InGaPAs (I212121), Se substituting for As, 1 in 8
functional: DFT-r2SCAN
substitution energy: 0.50 eV

Na3AgIn2 (Fd-3m), Mg substituting for Ag, 1 in 4
functional: rev-vdW-DF2
remark: doubtful: it includes the strain energy of another functional's geometry
substitution energy: 0.06 eV

Ga7P6As (Cm), Al substitutional on Ga (site 2 of 4), 1 of 14 replaced
functional: PW91
remark: doubtful: it includes the strain energy of another functional's geometry
substitution energy: -0.52 eV

HfTa2C3 (P-3m1), W substitutional on Hf, 1 of 4 replaced
functional: SevenNet-l3i5 (machine-learned potential)
substitution energy: 2.71 eV

GeSi7 (P-43m), P substitutional on Si (next to 1 Ge and 3 Si), 1 of 28 replaced
functional: AM05
remark: doubtful: it includes the strain energy of another functional's geometry
substitution energy: 0.26 eV

AgCuAl2 (P4mm), Au substitutional on Ag, 1 of 8 replaced
functional: PET-OMat-S (machine-learned potential)
substitution energy: -0.45 eV

HfVS4 (P-3m1), Cr substituting for V, 1 in 4
functional: DFT (LDA)
remark: doubtful: it includes the strain energy of another functional's geometry
substitution energy: 1.07 eV

SnGe2 (P3m1), Al substitutional on Ge (next to 4 Sn), 1 of 16 replaced
functional: r2SCAN+rVV10
remark: doubtful: it includes the strain energy of another functional's geometry
substitution energy: 0.51 eV